Calculated properties

compound  symmetry  functional  volume [Å³/atom]
orthorhombic HgCdSe<sub>2</sub>  Pmn2<sub>1</sub>  Stillinger-Weber (force field)  27.9